Simulation summary

[HISS] H interstitial near the amorphous ZrO2/amorphous Al2O3 interface, z = 5.8 Å into a-ZrO2 (z = 0 at interface 2), nearest bonded atoms 1 O at q = +1 and 2 Zr at q = -1 (remark: one site in one model; a metastable level in HSE06; the glass itself may hold the carrier; the H stays a proton, with its electrons on the stack's own atoms; its depth differs with its charge; the same calculation in HSE06 missed its lab check): transition level above valence band of amorphous ZrO2 (+1/0) = 5.82 eV